[r2SCAN+rVV10//rev-vdW-DF2] CHOH* on Ir(211) at an EtCp precoverage of 1.6 nm⁻², 1.82 nm² surface supercell (remark: the same calculation in rev-vdW-DF2 missed its lab check on clean surfaces; the clean surface's cell may differ in width): change in adsorption energy from the clean surface (positive if weaker) = -0.03 eV
[r2SCAN+rVV10//rev-vdW-DF2] Ru(PhEt) adsorbed on Ru(10-15) precovered with 13.3 O per nm², 1.35 nm² cell, PhEt: ethylbenzene (remark: the same calculation in rev-vdW-DF2 missed its lab check on clean surfaces; an adsorbate's ring lies on the surface, and has nearly left its metal; the search may have missed a lower arrangement of the layer; it binds differently on the clean surface): change in adsorption energy from the clean surface (positive if weaker) = 1.70 eV
[optB88-vdW//rev-vdW-DF2] Mo(N(CH3)2)4 adsorbed on Mo(110) precovered with 14.3 Al per nm², 1.75 nm² surface supercell (remark: the same calculation in rev-vdW-DF2 missed its lab check on clean surfaces; an adsorbed state may be short-lived; it binds differently on the clean surface): change in adsorption energy from the clean surface (positive if weaker) = 2.84 eV
[rev-vdW-DF2] RhCp(CO)2 adsorbed on Rh(111) precovered with 7.6 CO per nm², 1.57 nm² surface supercell (remark: this method missed its lab check on clean surfaces; it may split as it lands): change in adsorption energy from the clean surface (positive if weaker) = 0.37 eV
[RPBE//rev-vdW-DF2] SiH3N(CH3)2 adsorbed on the Si-terminated NbSi2(10-12) surface precovered with 13.7 Si atoms/nm², 1.53 nm² surface supercell (remark: the same calculation in rev-vdW-DF2 missed its lab check on clean surfaces; the surface itself rearranges; an adsorbed state may be short-lived; it may split as it lands; the layer has a lower arrangement that the search missed; it binds differently on the clean surface): change in adsorption energy from the clean surface (positive if weaker) = 0.59 eV
[rev-vdW-DF2] Al(CH3)2Cl adsorbed on Al/Sc-terminated Al3Sc(111) precovered with 2.5 acac per nm², 2.03 nm² cell, acac: acetylacetonate (remark: this method missed its lab check on clean surfaces; an adsorbed state may be short-lived; the clean surface's cell may differ in width; it binds differently on the clean surface): change in adsorption energy from the clean surface (positive if weaker) = 0.09 eV
[rev-vdW-DF2] CO2 adsorbed on Si-terminated Mo3Si(110) precovered with 17.0 O per nm², 1.35 nm² surface supercell (remark: this method missed its lab check on clean surfaces; the surface itself rearranges; the layer rearranges into a lower form than its reference; an adsorbed state may be short-lived; the layer has a lower arrangement that the search missed; the search may have missed a lower arrangement of the layer; may include a further rebuilding of the surface; it binds differently on the clean surface): change in adsorption energy from the clean surface (positive if weaker) = 0.14 eV
[RPBE//rev-vdW-DF2] SiHCl3 adsorbed on Ni/Si-terminated NiSi(111) precovered with 1.9 (Cp) per nm², 1.54 nm² cell (remark: the same calculation in rev-vdW-DF2 missed its lab check on clean surfaces; the clean surface's cell may differ in width): change in adsorption energy from the clean surface (positive if weaker) = -0.07 eV
[RPBE//rev-vdW-DF2] adsorbed SiCl4 on the Co/Si-terminated (100) surface of CoSi at a cyclopentadienyl precoverage of 1.9 nm⁻², 1.56 nm² surface supercell (remark: the same calculation in rev-vdW-DF2 missed its lab check on clean surfaces; the clean surface's cell may differ in width): change in adsorption energy from the clean surface (positive if weaker) = 0.09 eV
[rev-vdW-DF2] SiH2Cl on the Si-terminated tetragonal MoSi2(112) surface at an initial Cl coverage of 8.1 atoms/nm², 1.24 nm² surface supercell (remark: this method missed its lab check on clean surfaces; the surface itself rearranges; the layer rearranges into a higher form than its reference, and a lower one may exist; an adsorbed state may be short-lived; the layer has a lower arrangement that the search missed; may include a further rebuilding of the surface): change in adsorption energy from the clean surface (positive if weaker) = 1.20 eV
[r2SCAN+rVV10//rev-vdW-DF2] Al(CH3)3 adsorbed on Al-terminated γ-TiAl(110) precovered with 4.4 N(CH3)2 per nm², 1.37 nm² surface supercell (remark: the same calculation in rev-vdW-DF2 missed its lab check on clean surfaces; an adsorbed state may be short-lived; it may split as it lands; the slab's lower magnetic state isn't used; it binds differently on the clean surface): change in adsorption energy from the clean surface (positive if weaker) = 0.70 eV
[r2SCAN+rVV10//rev-vdW-DF2] Ru(acac)3 adsorbed on Al-terminated RuAl(100) precovered with 14.9 Al per nm², 1.61 nm² cell, acac: acetylacetonate (remark: the same calculation in rev-vdW-DF2 missed its lab check on clean surfaces; the layer is metastable; it binds differently on the clean surface): change in adsorption energy from the clean surface (positive if weaker) = -0.66 eV